Calculated properties

[HSE06 hybrid DFT] tetragonal Ba2LaTi2O7 (I4/mmm, #139), neutral titanium vacancy (VTi), 24-atom host supercell: density of states within about 0.4 eV of the Fermi level = 0.340 states/eV per atom
[TM] orthorhombic Ba2Au3Si (Pmm2, #25), neutral silicon vacancy (VSi), 24-atom host supercell: density of states within about 0.4 eV of the Fermi level = 0.549 states/eV per atom